Relaxed structures from a DFT study of these cases:
- H2O adsorbed on a full inhibitor layer of trimethoxy(propyl)silane (bound by Si(nPr)(OMe)3 → SiC5H13O2* + CH3O*; 1.7 per nm²) on bare TiN(100)
- the reaction C5H13O2Si* + H2O → C5H14O3Si + H* at a full inhibitor layer of trimethoxy(propyl)silane (bound by Si(nPr)(OMe)3 → SiC5H13O2* + CH3O*; 1.7 per nm²) on bare TiN(100)

They can include metastable forms and reference structures, such as a clean host or a free molecule. Learned potentials proposed many of the starting structures, and made any amorphous part.

A slab (C18H50N80O10Si3Ti80), relaxed in r2SCAN+rVV10 with the first 80 atoms held:
241
Lattice="13.3585 0 0 0 13.3585 0 0 0 27.5" pbc="T T F"
N 0 0 6
N 6.679 0 6
Ti 4.676 0.668 6
Ti 11.355 0.668 6
N 2.672 1.336 6
N 9.351 1.336 6
Ti 0.668 2.004 6
Ti 7.347 2.004 6
N 5.343 2.672 6
N 12.023 2.672 6
Ti 3.34 3.34 6
Ti 10.019 3.34 6
N 1.336 4.008 6
N 8.015 4.008 6
Ti 6.011 4.676 6
Ti 12.691 4.676 6
N 4.008 5.343 6
N 10.687 5.343 6
Ti 2.004 6.011 6
Ti 8.683 6.011 6
N 0 6.679 6
N 6.679 6.679 6
Ti 4.676 7.347 6
Ti 11.355 7.347 6
N 2.672 8.015 6
N 9.351 8.015 6
Ti 0.668 8.683 6
Ti 7.347 8.683 6
N 5.343 9.351 6
N 12.023 9.351 6
Ti 3.34 10.019 6
Ti 10.019 10.019 6
N 1.336 10.687 6
N 8.015 10.687 6
Ti 6.011 11.355 6
Ti 12.691 11.355 6
N 4.008 12.023 6
N 10.687 12.023 6
Ti 2.004 12.691 6
Ti 8.683 12.691 6
Ti 0 0 8.112
Ti 6.679 0 8.112
N 4.676 0.668 8.112
N 11.355 0.668 8.112
Ti 2.672 1.336 8.112
Ti 9.351 1.336 8.112
N 0.668 2.004 8.112
N 7.347 2.004 8.112
Ti 5.343 2.672 8.112
Ti 12.023 2.672 8.112
N 3.34 3.34 8.112
N 10.019 3.34 8.112
Ti 1.336 4.008 8.112
Ti 8.015 4.008 8.112
N 6.011 4.676 8.112
N 12.691 4.676 8.112
Ti 4.008 5.343 8.112
Ti 10.687 5.343 8.112
N 2.004 6.011 8.112
N 8.683 6.011 8.112
Ti 0 6.679 8.112
Ti 6.679 6.679 8.112
N 4.676 7.347 8.112
N 11.355 7.347 8.112
Ti 2.672 8.015 8.112
Ti 9.351 8.015 8.112
N 0.668 8.683 8.112
N 7.347 8.683 8.112
Ti 5.343 9.351 8.112
Ti 12.023 9.351 8.112
N 3.34 10.019 8.112
N 10.019 10.019 8.112
Ti 1.336 10.687 8.112
Ti 8.015 10.687 8.112
N 6.011 11.355 8.112
N 12.691 11.355 8.112
Ti 4.008 12.023 8.112
Ti 10.687 12.023 8.112
N 2.004 12.691 8.112
N 8.683 12.691 8.112
Ti 3.346 10.004 10.142
Ti 4.661 0.696 10.231
Ti 11.326 0.654 10.212
Ti 0.698 1.991 10.194
Ti 7.352 1.994 10.191
N 5.348 2.673 10.239
N 12.034 2.663 10.233
Ti 3.343 3.331 10.215
Ti 10.01 3.314 10.231
N 1.334 4.011 10.228
N 8 4.001 10.243
Ti 5.971 4.669 10.213
Ti 12.686 4.694 10.214
N 10.686 5.342 10.229
Ti 2.024 6.028 10.236
Ti 8.69 6.005 10.22
N 0.007 6.673 10.228
N 6.671 6.677 10.229
Ti 4.655 7.356 10.221
Ti 11.366 7.352 10.197
N 9.351 8.018 10.237
Ti 0.663 8.666 10.245
Ti 7.326 8.69 10.225
N 12.024 9.344 10.246
N 5.335 9.359 10.246
Ti 10.04 10.027 10.208
N 1.345 10.687 10.241
N 8.022 10.693 10.231
Ti 12.679 11.336 10.228
Ti 6.01 11.369 10.245
N 4.009 12.019 10.239
N 10.69 12.019 10.244
Ti 2.025 12.709 10.198
Ti 8.704 12.709 10.219
N 13.357 13.353 10.225
N 6.683 0.007 10.254
N 2.67 1.34 10.26
N 9.342 1.336 10.255
N 4.002 5.346 10.261
N 2.671 8.027 10.252
Ti 12.048 2.682 12.207
Ti 1.35 4.005 12.208
Ti 8.035 4.096 12.219
Ti 10.657 5.243 12.206
Ti 6.661 6.666 12.211
Ti 9.243 8.03 12.218
Ti 1.278 10.713 12.22
Ti 8.039 10.701 12.212
Ti 4.019 12.112 12.214
Ti 13.344 13.348 12.203
N 11.393 0.67 12.34
Ti 9.479 1.306 12.341
N 0.652 2.005 12.332
Ti 5.185 2.717 12.275
N 3.306 3.344 12.34
N 6.019 4.678 12.319
Ti 0.085 6.632 12.265
N 4.679 7.374 12.317
Ti 2.625 7.92 12.306
Ti 5.485 9.349 12.299
Ti 12.056 9.452 12.289
N 10.013 9.996 12.335
N 1.999 12.687 12.314
N 8.687 12.683 12.322
Ti 6.689 13.257 12.288
N 4.669 0.667 12.353
N 10.029 3.332 12.398
N 12.684 4.657 12.364
N 1.997 5.997 12.401
N 8.676 6.008 12.402
N 0.66 8.687 12.36
N 7.359 8.682 12.412
N 6.021 11.366 12.399
N 12.716 11.359 12.386
Ti 10.696 11.981 12.383
Ti 2.616 1.306 12.508
Ti 4.008 5.385 12.471
N 7.366 2.067 12.724
N 11.297 7.303 12.657
N 3.309 10.113 12.791
Si 11.611 7.372 14.318
O 2.541 1.317 14.408
Si 6.962 1.983 14.365
O 4.176 5.46 14.381
Si 3.51 9.764 14.43
O 10.652 12.017 14.412
H 10.284 0.064 14.496
O 9.751 0.964 14.526
O 5.424 2.581 14.492
O 13.125 6.69 14.548
O 6.845 0.316 14.607
O 2.701 8.319 14.581
O 11.811 9 14.563
O 5.148 9.46 14.554
H 5.669 6.856 14.656
H 1.947 12.517 14.839
H 8.942 0.65 14.948
H 6.141 5.165 14.94
H 0.986 11.052 14.899
H 8.641 11.739 14.867
H 1.624 3.072 14.996
C 5.309 5.88 15.044
H 8.569 7.505 14.97
H 9.666 10.289 14.95
H 4.842 0.054 15.098
H 0.615 1.62 15.105
H 12.715 4.71 15.074
H 1.061 5.209 15.084
C 9.65 11.37 15.138
C 1.647 1.99 15.221
H 5.898 11.982 15.222
H 8.97 3.032 15.289
C 0.045 5.523 15.322
H 10.187 5.608 15.256
H 6.994 9.75 15.385
C 5.831 13.053 15.404
H 3.906 3.543 15.452
C 1.682 11.674 15.481
H 2.754 6.532 15.566
C 10.455 6.625 15.577
C 7.97 2.838 15.688
C 4.706 2.852 15.698
C 6 9.41 15.685
H 12.215 10.665 15.658
H 7.499 3.815 15.845
C 2.593 7.582 15.798
C 12.32 9.586 15.757
C 2.954 10.881 15.816
C 9.178 7.415 15.881
H 0.014 9.318 15.888
H 4.296 1.927 16.102
H 5.122 6.018 16.123
H 6.073 8.386 16.052
H 3.743 11.573 16.129
H 1.605 7.743 16.233
H 9.437 8.437 16.176
H 9.777 11.533 16.22
H 1.922 1.888 16.282
H 5.375 3.321 16.426
H 13.341 5.754 16.389
H 0.058 12.742 16.45
H 11.021 6.49 16.51
H 3.357 7.904 16.514
H 5.624 10.053 16.485
H 5.996 13.261 16.466
H 11.745 9.24 16.622
H 8.009 5.769 16.66
H 2.766 10.236 16.686
C 0.96 12.187 16.718
H 8.456 1.097 16.894
C 8.095 2.12 17.04
C 8.356 6.754 16.98
H 7.481 7.346 17.253
H 1.61 12.857 17.287
H 0.671 11.366 17.381
H 7.108 2.028 17.506
H 10.039 2.915 17.544
H 8.958 6.615 17.882
C 9.043 2.845 17.988
H 8.695 3.861 18.187
H 9.134 2.325 18.944

A slab (C18H50N80O10Si3Ti80), relaxed in r2SCAN+rVV10 with the first 80 atoms held:
241
Lattice="13.3585 0 0 0 13.3585 0 0 0 27.5" pbc="T T F"
N 0 0 6
N 6.679 0 6
Ti 4.676 0.668 6
Ti 11.355 0.668 6
N 2.672 1.336 6
N 9.351 1.336 6
Ti 0.668 2.004 6
Ti 7.347 2.004 6
N 5.343 2.672 6
N 12.023 2.672 6
Ti 3.34 3.34 6
Ti 10.019 3.34 6
N 1.336 4.008 6
N 8.015 4.008 6
Ti 6.011 4.676 6
Ti 12.691 4.676 6
N 4.008 5.343 6
N 10.687 5.343 6
Ti 2.004 6.011 6
Ti 8.683 6.011 6
N 0 6.679 6
N 6.679 6.679 6
Ti 4.676 7.347 6
Ti 11.355 7.347 6
N 2.672 8.015 6
N 9.351 8.015 6
Ti 0.668 8.683 6
Ti 7.347 8.683 6
N 5.343 9.351 6
N 12.023 9.351 6
Ti 3.34 10.019 6
Ti 10.019 10.019 6
N 1.336 10.687 6
N 8.015 10.687 6
Ti 6.011 11.355 6
Ti 12.691 11.355 6
N 4.008 12.023 6
N 10.687 12.023 6
Ti 2.004 12.691 6
Ti 8.683 12.691 6
Ti 0 0 8.112
Ti 6.679 0 8.112
N 4.676 0.668 8.112
N 11.355 0.668 8.112
Ti 2.672 1.336 8.112
Ti 9.351 1.336 8.112
N 0.668 2.004 8.112
N 7.347 2.004 8.112
Ti 5.343 2.672 8.112
Ti 12.023 2.672 8.112
N 3.34 3.34 8.112
N 10.019 3.34 8.112
Ti 1.336 4.008 8.112
Ti 8.015 4.008 8.112
N 6.011 4.676 8.112
N 12.691 4.676 8.112
Ti 4.008 5.343 8.112
Ti 10.687 5.343 8.112
N 2.004 6.011 8.112
N 8.683 6.011 8.112
Ti 0 6.679 8.112
Ti 6.679 6.679 8.112
N 4.676 7.347 8.112
N 11.355 7.347 8.112
Ti 2.672 8.015 8.112
Ti 9.351 8.015 8.112
N 0.668 8.683 8.112
N 7.347 8.683 8.112
Ti 5.343 9.351 8.112
Ti 12.023 9.351 8.112
N 3.34 10.019 8.112
N 10.019 10.019 8.112
Ti 1.336 10.687 8.112
Ti 8.015 10.687 8.112
N 6.011 11.355 8.112
N 12.691 11.355 8.112
Ti 4.008 12.023 8.112
Ti 10.687 12.023 8.112
N 2.004 12.691 8.112
N 8.683 12.691 8.112
Ti 3.347 10.004 10.139
Ti 4.662 0.696 10.232
Ti 11.324 0.654 10.21
Ti 0.699 1.991 10.194
Ti 7.352 1.993 10.169
N 5.351 2.673 10.242
N 12.034 2.663 10.232
Ti 3.345 3.33 10.216
Ti 10.008 3.315 10.23
N 1.335 4.01 10.228
N 7.998 3.998 10.247
Ti 5.972 4.667 10.213
Ti 12.686 4.695 10.214
N 10.686 5.343 10.23
Ti 2.025 6.028 10.237
Ti 8.689 6.003 10.221
N 0.007 6.673 10.228
N 6.671 6.677 10.229
Ti 4.656 7.356 10.221
Ti 11.366 7.353 10.193
N 9.351 8.017 10.238
Ti 0.663 8.666 10.246
Ti 7.326 8.691 10.225
N 12.024 9.345 10.247
N 5.335 9.359 10.248
Ti 10.039 10.028 10.21
N 1.345 10.686 10.242
N 8.022 10.695 10.232
Ti 12.678 11.336 10.23
Ti 6.01 11.371 10.244
N 4.009 12.019 10.239
N 10.688 12.019 10.246
Ti 2.025 12.708 10.198
Ti 8.703 12.711 10.222
N 13.356 13.354 10.224
N 6.684 0.008 10.256
N 2.671 1.339 10.26
N 9.34 1.338 10.257
N 4.003 5.345 10.262
N 2.671 8.027 10.253
Ti 12.047 2.681 12.205
Ti 1.351 4.005 12.208
Ti 8.032 4.088 12.226
Ti 10.656 5.244 12.206
Ti 6.662 6.665 12.211
Ti 9.243 8.029 12.218
Ti 1.278 10.712 12.222
Ti 8.04 10.702 12.214
Ti 4.017 12.11 12.214
Ti 13.343 13.348 12.201
N 11.392 0.669 12.325
Ti 9.475 1.316 12.346
N 0.651 2.004 12.33
Ti 5.191 2.715 12.282
N 3.31 3.343 12.343
N 6.02 4.676 12.318
Ti 0.087 6.632 12.264
N 4.681 7.375 12.316
Ti 2.627 7.919 12.307
Ti 5.485 9.349 12.301
Ti 12.054 9.455 12.29
N 10.012 9.998 12.336
N 1.997 12.685 12.312
N 8.686 12.689 12.329
Ti 6.69 13.258 12.295
N 4.667 0.666 12.352
N 10.03 3.335 12.392
N 12.685 4.657 12.362
N 1.999 5.997 12.403
N 8.675 6.003 12.402
N 0.66 8.687 12.362
N 7.359 8.683 12.413
N 6.021 11.367 12.396
N 12.714 11.36 12.39
Ti 10.69 11.988 12.388
Ti 2.614 1.305 12.506
Ti 4.012 5.384 12.471
N 11.297 7.304 12.66
N 7.377 2.069 12.785
N 3.309 10.114 12.803
Si 11.615 7.371 14.32
O 2.522 1.297 14.405
Si 6.931 1.932 14.411
O 4.194 5.463 14.38
Si 3.508 9.754 14.439
O 10.625 12.045 14.417
H 10.314 0.094 14.508
O 9.913 1.064 14.514
O 5.408 2.581 14.497
O 13.131 6.69 14.547
O 6.773 0.268 14.598
O 2.711 8.302 14.579
O 11.803 9 14.567
O 5.149 9.463 14.563
H 5.716 6.83 14.652
H 8.559 7.36 14.91
H 9.592 10.337 14.935
H 0.973 11.027 14.913
H 8.612 11.825 14.889
H 1.935 12.493 14.86
H 1.492 2.986 15.008
H 6.149 5.131 14.954
C 5.331 5.865 15.044
H 4.759 0.045 15.077
H 0.58 1.473 15.106
H 12.711 4.71 15.065
H 1.06 5.198 15.072
C 9.608 11.416 15.141
H 5.764 11.932 15.084
H 9.234 1.013 15.19
C 1.588 1.906 15.224
H 8.869 3.078 15.324
C 0.046 5.517 15.315
H 10.272 5.573 15.303
C 5.736 12.988 15.348
H 3.795 3.476 15.355
H 7.016 9.412 15.385
C 1.668 11.647 15.499
H 2.753 6.514 15.561
C 10.475 6.616 15.587
C 4.627 2.853 15.662
C 5.976 9.355 15.711
H 12.174 10.676 15.657
C 7.932 2.74 15.782
C 9.151 7.342 15.836
C 2.577 7.562 15.791
C 12.272 9.598 15.771
C 2.938 10.852 15.834
H 13.317 9.327 15.944
H 7.391 3.655 16.049
H 4.261 1.922 16.094
H 5.139 6.018 16.121
H 9.345 8.388 16.098
H 1.576 7.714 16.2
H 5.812 8.398 16.211
H 3.722 11.54 16.166
H 9.754 11.551 16.225
H 1.871 1.811 16.284
H 5.233 3.397 16.391
H 13.347 5.744 16.383
H 5.772 10.167 16.415
H 5.911 13.105 16.422
H 11.033 6.55 16.532
H 3.318 7.889 16.528
H 0.041 12.707 16.475
H 11.664 9.264 16.619
H 8.098 5.644 16.667
H 2.743 10.194 16.693
C 0.944 12.152 16.739
H 8.425 0.89 16.856
C 8.34 6.674 16.94
C 8.231 1.949 17.074
H 7.403 7.197 17.134
H 1.593 12.819 17.313
H 0.656 11.326 17.396
H 9.153 2.331 17.523
H 6.175 1.616 17.716
H 8.908 6.644 17.874
C 7.111 2.024 18.104
H 6.919 3.06 18.39
H 7.369 1.467 19.006

A slab (C18H48N80O9Si3Ti80), relaxed in r2SCAN+rVV10 with the first 80 atoms held:
238
Lattice="13.3585 0 0 0 13.3585 0 0 0 27.5" pbc="T T F"
N 0 0 6
N 6.679 0 6
Ti 4.676 0.668 6
Ti 11.355 0.668 6
N 2.672 1.336 6
N 9.351 1.336 6
Ti 0.668 2.004 6
Ti 7.347 2.004 6
N 5.343 2.672 6
N 12.023 2.672 6
Ti 3.34 3.34 6
Ti 10.019 3.34 6
N 1.336 4.008 6
N 8.015 4.008 6
Ti 6.011 4.676 6
Ti 12.691 4.676 6
N 4.008 5.343 6
N 10.687 5.343 6
Ti 2.004 6.011 6
Ti 8.683 6.011 6
N 0 6.679 6
N 6.679 6.679 6
Ti 4.676 7.347 6
Ti 11.355 7.347 6
N 2.672 8.015 6
N 9.351 8.015 6
Ti 0.668 8.683 6
Ti 7.347 8.683 6
N 5.343 9.351 6
N 12.023 9.351 6
Ti 3.34 10.019 6
Ti 10.019 10.019 6
N 1.336 10.687 6
N 8.015 10.687 6
Ti 6.011 11.355 6
Ti 12.691 11.355 6
N 4.008 12.023 6
N 10.687 12.023 6
Ti 2.004 12.691 6
Ti 8.683 12.691 6
Ti 0 0 8.112
Ti 6.679 0 8.112
N 4.676 0.668 8.112
N 11.355 0.668 8.112
Ti 2.672 1.336 8.112
Ti 9.351 1.336 8.112
N 0.668 2.004 8.112
N 7.347 2.004 8.112
Ti 5.343 2.672 8.112
Ti 12.023 2.672 8.112
N 3.34 3.34 8.112
N 10.019 3.34 8.112
Ti 1.336 4.008 8.112
Ti 8.015 4.008 8.112
N 6.011 4.676 8.112
N 12.691 4.676 8.112
Ti 4.008 5.343 8.112
Ti 10.687 5.343 8.112
N 2.004 6.011 8.112
N 8.683 6.011 8.112
Ti 0 6.679 8.112
Ti 6.679 6.679 8.112
N 4.676 7.347 8.112
N 11.355 7.347 8.112
Ti 2.672 8.015 8.112
Ti 9.351 8.015 8.112
N 0.668 8.683 8.112
N 7.347 8.683 8.112
Ti 5.343 9.351 8.112
Ti 12.023 9.351 8.112
N 3.34 10.019 8.112
N 10.019 10.019 8.112
Ti 1.336 10.687 8.112
Ti 8.015 10.687 8.112
N 6.011 11.355 8.112
N 12.691 11.355 8.112
Ti 4.008 12.023 8.112
Ti 10.687 12.023 8.112
N 2.004 12.691 8.112
N 8.683 12.691 8.112
N 6.685 0.006 10.244
Ti 11.344 0.644 10.203
Ti 4.658 0.696 10.234
N 9.344 1.337 10.237
Ti 0.698 1.991 10.199
Ti 7.338 1.997 10.166
N 5.348 2.673 10.25
N 12.036 2.665 10.232
Ti 3.35 3.328 10.22
Ti 10.016 3.331 10.222
N 1.338 4.008 10.23
N 8 3.999 10.242
Ti 5.974 4.668 10.214
Ti 12.69 4.696 10.216
N 10.689 5.348 10.232
Ti 2.025 6.024 10.236
Ti 8.688 6.003 10.222
N 0.007 6.674 10.227
N 6.673 6.677 10.229
Ti 4.659 7.35 10.218
Ti 11.365 7.353 10.185
N 2.669 8.021 10.247
N 9.355 8.019 10.241
Ti 0.657 8.664 10.245
Ti 7.333 8.691 10.226
N 12.021 9.346 10.243
N 5.339 9.355 10.24
Ti 3.344 10.004 10.183
Ti 10.044 10.037 10.211
N 1.335 10.69 10.24
N 8.021 10.69 10.23
Ti 12.665 11.344 10.227
Ti 6.008 11.371 10.234
N 4.005 12.022 10.23
Ti 2.016 12.713 10.203
Ti 8.708 12.692 10.214
N 0 13.355 10.232
N 2.671 1.341 10.265
N 4.004 5.342 10.263
N 10.688 12.023 10.263
Ti 9.452 1.321 12.229
Ti 12.048 2.685 12.203
Ti 1.357 4.002 12.211
Ti 8.036 4.089 12.22
Ti 10.658 5.251 12.21
Ti 6.663 6.66 12.211
Ti 9.244 8.023 12.222
Ti 1.268 10.71 12.207
Ti 8.045 10.703 12.212
Ti 4.01 12.118 12.202
Ti 13.34 13.352 12.218
N 0.653 2.006 12.343
Ti 5.207 2.714 12.293
N 3.322 3.341 12.343
N 6.024 4.672 12.324
Ti 0.09 6.631 12.263
N 4.682 7.368 12.317
Ti 2.629 7.916 12.291
Ti 5.484 9.35 12.282
Ti 12.041 9.459 12.288
N 10.01 10.003 12.331
N 1.991 12.681 12.338
N 8.687 12.7 12.333
Ti 6.674 13.241 12.278
N 4.671 0.671 12.356
N 11.366 0.685 12.359
N 10.028 3.335 12.383
N 12.688 4.658 12.365
N 2.002 5.992 12.401
N 8.677 6.005 12.401
N 0.657 8.69 12.359
N 7.36 8.682 12.413
N 6.015 11.359 12.377
N 12.704 11.364 12.394
Ti 2.623 1.31 12.525
Ti 4.014 5.377 12.482
Ti 10.674 12.019 12.518
N 7.413 2.04 12.747
N 11.295 7.303 12.688
N 3.32 10.072 12.688
Si 11.66 7.401 14.337
O 2.549 1.268 14.422
Si 7.026 1.836 14.38
O 4.188 5.451 14.393
Si 3.483 9.807 14.351
O 10.576 11.96 14.414
O 6.742 0.182 14.5
O 13.173 6.704 14.546
O 11.863 9.038 14.538
O 5.121 9.542 14.533
H 10.043 2.242 14.578
O 5.565 2.595 14.561
O 2.71 8.359 14.579
H 5.725 6.804 14.657
H 8.621 7.255 14.844
H 0.732 2.065 15.01
H 6.134 5.105 14.999
H 9.495 10.293 14.965
H 8.588 11.828 14.971
H 4.755 0.096 15.089
H 0.852 0.298 15.115
H 12.74 4.727 15.066
H 1.096 5.195 15.054
C 5.326 5.852 15.063
H 5.667 11.926 15.109
H 3.109 12.101 15.103
H 9.572 0.664 15.192
C 1.427 1.239 15.234
H 6.877 8.766 15.206
C 9.575 11.373 15.173
C 0.087 5.525 15.309
C 5.717 12.992 15.326
H 10.415 5.592 15.4
H 1.742 11.101 15.435
C 9.626 1.727 15.453
H 4.081 3.585 15.544
H 0.278 9.456 15.51
H 12.41 10.769 15.452
C 2.839 11.116 15.51
H 2.779 6.58 15.577
C 10.54 6.661 15.631
C 6.007 9.281 15.612
C 12.573 9.698 15.582
C 8.227 2.297 15.721
C 4.819 2.819 15.766
H 8.276 3.388 15.833
C 9.164 7.307 15.798
C 2.601 7.63 15.802
H 9.283 8.37 16.032
H 4.313 1.904 16.07
H 5.122 6.03 16.133
H 6.339 10.216 16.071
H 1.604 7.776 16.223
H 9.776 11.492 16.25
H 1.707 1.312 16.295
H 11.579 1.496 16.36
H 0.042 5.752 16.377
H 5.536 8.651 16.37
H 5.958 13.144 16.384
H 3.348 7.969 16.525
C 10.596 1.9 16.614
H 5.495 3.166 16.553
H 8.174 5.573 16.637
H 11.077 6.685 16.591
H 12.19 9.384 16.558
H 7.84 1.911 16.675
H 10.715 2.957 16.872
C 8.335 6.626 16.88
H 7.354 7.091 16.993
C 3.252 11.035 16.985
H 4.342 10.977 17.065
H 2.867 10.11 17.43
H 3.176 13.157 17.393
H 10.239 1.378 17.506
H 1.67 12.315 17.734
H 8.844 6.67 17.847
C 2.758 12.23 17.791
H 3.04 12.152 18.843

A slab (C13H36N80O7Si2Ti80), relaxed in r2SCAN+rVV10 with the first 80 atoms held:
218
Lattice="13.3585 0 0 0 13.3585 0 0 0 27.5" pbc="T T F"
N 0 0 6
N 6.679 0 6
Ti 4.676 0.668 6
Ti 11.355 0.668 6
N 2.672 1.336 6
N 9.351 1.336 6
Ti 0.668 2.004 6
Ti 7.347 2.004 6
N 5.343 2.672 6
N 12.023 2.672 6
Ti 3.34 3.34 6
Ti 10.019 3.34 6
N 1.336 4.008 6
N 8.015 4.008 6
Ti 6.011 4.676 6
Ti 12.691 4.676 6
N 4.008 5.343 6
N 10.687 5.343 6
Ti 2.004 6.011 6
Ti 8.683 6.011 6
N 0 6.679 6
N 6.679 6.679 6
Ti 4.676 7.347 6
Ti 11.355 7.347 6
N 2.672 8.015 6
N 9.351 8.015 6
Ti 0.668 8.683 6
Ti 7.347 8.683 6
N 5.343 9.351 6
N 12.023 9.351 6
Ti 3.34 10.019 6
Ti 10.019 10.019 6
N 1.336 10.687 6
N 8.015 10.687 6
Ti 6.011 11.355 6
Ti 12.691 11.355 6
N 4.008 12.023 6
N 10.687 12.023 6
Ti 2.004 12.691 6
Ti 8.683 12.691 6
Ti 0 0 8.112
Ti 6.679 0 8.112
N 4.676 0.668 8.112
N 11.355 0.668 8.112
Ti 2.672 1.336 8.112
Ti 9.351 1.336 8.112
N 0.668 2.004 8.112
N 7.347 2.004 8.112
Ti 5.343 2.672 8.112
Ti 12.023 2.672 8.112
N 3.34 3.34 8.112
N 10.019 3.34 8.112
Ti 1.336 4.008 8.112
Ti 8.015 4.008 8.112
N 6.011 4.676 8.112
N 12.691 4.676 8.112
Ti 4.008 5.343 8.112
Ti 10.687 5.343 8.112
N 2.004 6.011 8.112
N 8.683 6.011 8.112
Ti 0 6.679 8.112
Ti 6.679 6.679 8.112
N 4.676 7.347 8.112
N 11.355 7.347 8.112
Ti 2.672 8.015 8.112
Ti 9.351 8.015 8.112
N 0.668 8.683 8.112
N 7.347 8.683 8.112
Ti 5.343 9.351 8.112
Ti 12.023 9.351 8.112
N 3.34 10.019 8.112
N 10.019 10.019 8.112
Ti 1.336 10.687 8.112
Ti 8.015 10.687 8.112
N 6.011 11.355 8.112
N 12.691 11.355 8.112
Ti 4.008 12.023 8.112
Ti 10.687 12.023 8.112
N 2.004 12.691 8.112
N 8.683 12.691 8.112
Ti 7.349 2.002 10.132
N 6.685 0.008 10.243
N 13.357 -0.001 10.232
Ti 4.644 0.685 10.218
Ti 11.338 0.65 10.205
N 9.344 1.338 10.237
Ti 0.701 1.99 10.202
N 5.351 2.67 10.239
N 12.035 2.666 10.237
Ti 3.345 3.329 10.213
Ti 10.016 3.337 10.226
N 1.336 4.008 10.232
N 7.999 3.998 10.238
Ti 5.979 4.68 10.208
Ti 12.686 4.696 10.222
N 10.688 5.349 10.236
Ti 2.027 6.022 10.237
Ti 8.688 5.997 10.229
N 0.006 6.673 10.231
N 6.674 6.678 10.232
Ti 4.657 7.346 10.225
Ti 11.363 7.353 10.189
N 2.669 8.02 10.248
N 9.355 8.017 10.242
Ti 0.658 8.662 10.244
Ti 7.335 8.687 10.23
N 12.02 9.347 10.239
N 5.34 9.351 10.241
Ti 3.345 10.008 10.21
Ti 10.039 10.038 10.213
N 1.333 10.692 10.238
N 8.019 10.689 10.231
Ti 12.663 11.347 10.226
Ti 6.004 11.36 10.24
N 4.005 12.021 10.231
Ti 2.02 12.717 10.205
Ti 8.715 12.687 10.208
N 2.67 1.342 10.262
N 4.005 5.339 10.262
N 10.688 12.026 10.263
Ti 13.344 0 12.217
Ti 9.424 1.323 12.227
Ti 5.265 2.685 12.221
Ti 12.038 2.683 12.212
Ti 1.353 4.001 12.213
Ti 8.025 4.07 12.223
Ti 10.651 5.248 12.221
Ti 6.663 6.653 12.217
Ti 9.243 8.022 12.227
Ti 1.263 10.711 12.202
Ti 8.04 10.712 12.217
Ti 4.02 12.132 12.211
Ti 6.677 13.294 12.22
N 0.655 2.009 12.345
N 3.338 3.33 12.318
N 6.025 4.655 12.338
Ti 0.087 6.631 12.269
N 4.681 7.353 12.334
Ti 2.632 7.914 12.292
N 0.657 8.693 12.349
Ti 5.485 9.336 12.284
Ti 12.037 9.467 12.284
N 10.006 10.01 12.331
N 1.997 12.69 12.339
N 4.684 0.68 12.377
N 11.362 0.691 12.35
N 10.017 3.327 12.408
N 12.686 4.658 12.371
N 2.005 5.987 12.404
N 8.675 6.001 12.4
N 7.361 8.68 12.407
N 6.016 11.371 12.397
N 12.704 11.372 12.391
N 8.672 12.709 12.356
Ti 4.019 5.346 12.516
Ti 10.681 12.031 12.518
Ti 2.636 1.333 12.556
N 3.324 10.07 12.635
N 7.347 2.002 12.708
N 11.297 7.314 12.689
H 7.335 2.007 13.74
Si 11.668 7.452 14.338
Si 3.51 9.837 14.305
O 2.547 1.327 14.419
O 4.178 5.323 14.401
O 10.62 11.995 14.407
O 11.91 9.089 14.509
O 13.165 6.73 14.555
O 2.675 8.427 14.561
O 5.118 9.432 14.551
H 8.66 7.563 14.725
H 9.058 10.698 14.783
H 5.721 6.623 14.869
H 6.094 4.887 15.038
H 0.833 0.418 15.14
H 0.8 2.188 15.106
H 12.711 4.768 15.109
H 1.071 5.224 15.118
H 2.008 11.578 15.071
C 5.295 5.638 15.154
H 7.037 9.625 15.206
H 6.127 11.15 15.165
C 9.577 11.581 15.209
C 1.459 1.321 15.275
C 0.06 5.566 15.347
H 0.412 9.537 15.288
H 3.644 12.075 15.312
H 8.818 12.371 15.346
H 10.28 5.752 15.423
C 6.066 10.083 15.395
H 12.51 10.817 15.396
C 2.975 11.21 15.443
H 2.857 6.6 15.466
C 12.715 9.75 15.485
C 10.485 6.813 15.624
C 9.164 7.585 15.704
C 2.718 7.639 15.756
H 9.368 8.639 15.919
H 5.048 5.698 16.224
H 9.936 11.286 16.208
H 1.787 1.34 16.322
H 1.781 7.772 16.302
H 13.356 5.815 16.409
H 3.557 7.945 16.388
H 5.798 9.941 16.444
H 7.975 5.966 16.514
H 12.452 9.404 16.49
H 10.983 6.834 16.603
C 8.211 7.008 16.743
H 7.27 7.561 16.776
C 2.847 10.865 16.934
H 2.136 10.043 17.058
H 3.802 10.496 17.321
H 1.411 12.406 17.433
H 8.657 7.039 17.74
H 3.087 12.892 17.662
C 2.391 12.057 17.766
H 2.32 11.801 18.825

A molecule (C5H14O3Si), relaxed in r2SCAN+rVV10:
23
C5H14O3Si
Si -0.366 0.522 -0.653
C 2.201 0.024 2.657
C 1.73 0.116 1.211
C 0.229 0.397 1.093
H 3.273 -0.174 2.72
H 2 0.956 3.19
H 1.68 -0.776 3.187
H 2.288 0.903 0.695
H 1.973 -0.815 0.688
H -0.344 -0.382 1.609
H -0.02 1.332 1.608
C -2.769 0.995 -1.728
O -1.977 0.763 -0.572
H -2.516 1.955 -2.187
H -3.815 1.013 -1.424
H -2.632 0.204 -2.472
C -0.46 -2.105 -1.169
O -0.003 -0.813 -1.54
H -0.186 -2.803 -1.96
H 0.006 -2.436 -0.235
H -1.547 -2.124 -1.044
O 0.35 1.75 -1.466
H 0.905 1.498 -2.206
